Computed values

According to r²SCAN+D3(BJ)-ATM, ZnBe₂MgSeS₃ (Cm) has an average high-frequency dielectric constant of 4.957 and a n∞ (orientational average) of 2.226.
According to r2SCAN meta-GGA, Mg3CdO4 (Cmmm) (at 10 GPa) has a longest Cd–X distance (X = first-shell neighbor) of 2.245 Å and a relative change in volume ΔV/V0 of -5.343 %.
According to PET-OMat-S (machine-learned potential), Al₂Na₂P₂S (C2/m) has a frequency of the lowest Γ-point optical mode (negative values denote imaginary frequencies) of 60.36 cm-1, a κl,avg (300 K) of 1.454 W m⁻¹ K⁻¹ and an average lattice thermal conductivity of the isotopically pure crystal at room temperature of 1.454 W m⁻¹ K⁻¹.
At the r²SCANh level, Ge₇STe₆ (R-3m) shows a mean atomic volume of 25.5 Å^3/atom.